Simulation summary

Crystal  Symmetry  System  Method  Remark  Result
CuGaCl4  No. 82  -  MACE-MPA-0 (machine-learned potential)  doubtful: it relaxed to a cell whose proportions differ from the given one's by over 8%  shear modulus (Hill average) 4.68 GPa; Young's modulus (Hill average) 11.42 GPa; elastic constant C11 11.72 GPa; elastic constant C12 0.78 GPa; elastic constant C13 6.48 GPa; elastic constant C33 14.98 GPa
Sr3CuAg2As3  No. 155  -1% isotropic strain within the (10-10) plane  HSE  -  density of states within about 0.2 eV of the Fermi level 0.052 states/eV per atom; energy relative to the unstrained cell 1.711 meV/atom; mean in-plane stress, positive in tension -1.150 GPa
Pb3Bi2Te6  R-3m  -  LDA  -  theoretical smallest direct gap 0.401 eV
BaCaSn  No. 129  -  PET-OMat-S (machine-learned potential)  -  volume 39 Å³/atom
Mg2CdZnO4  No. 166  +3% [0001] uniaxial strain, lateral dimensions fixed  HSE  -  theoretical band gap 3.2 eV
Zr2InB2  No. 65  -  r²SCAN  -  volume 15 Å³/atom
Ba2LaTaO6  R-3  +2.4% uniaxial strain along [1-100], other dimensions held  GGA-PBEsol  -  uniaxial stress, positive in tension 4.651 GPa
Cd2Zn4TeSSe4  No. 1  -  GGA-PBEsol  -  energy of formation -0.6 eV/atom
Cu2GeSTe2  No. 8  -  HSE  -  density of states within about 0.4 eV of the Fermi level 0.175 states/eV per atom
CsBiSeS  No. 8  -  OFR2  -  mean electron mass 0.22 m_e
Ga2BAs3  No. 156  -  r²SCAN  -  lowest optical phonon at the zone centre (negative if imaginary) 61.08 cm⁻¹; mean lattice thermal conductivity at 300 K 25.56 W/(m K); lattice thermal conductivity across the c axis at 300 K 25.42 W/(m K); lattice thermal conductivity along the c axis at 300 K 25.84 W/(m K); mean lattice thermal conductivity at 300 K with a single isotope of each element 26.18 W/(m K)
RbHSe  P-1  -  r²SCAN  -  mean electronic relative permittivity 2.858; long-wavelength refractive index (mean over directions) 1.691
LaHf2Ga2  No. 139  -  HSE  -  bulk modulus 84 GPa
ZrTi3Au4Al4  No. 12  -  EAM (force field)  doubtful: it relaxed to a cell whose proportions differ from the given one's by over 8%  elastic Debye temperature 184.5 K
CoPtSi2  No. 26  -  vdW-DF-cx  -  theoretical band gap 0.0 eV
VGe2  No. 139  -  HISS+SOC  without LO-TO splitting  top optical phonon 266 cm-1